- rutile NiF2 in P42/mnm: vdW-DF3-opt2 unit cell dimension a 4.655 Å, unit cell dimension c 3.078 Å; vs experiment: a = 4.65, c = 3.08 Å (rutile)
- CdTm2S4 thiospinel: r2SCAN unit cell dimension a 11.113 Å; vs experiment: a = 11.1 Å (spinel)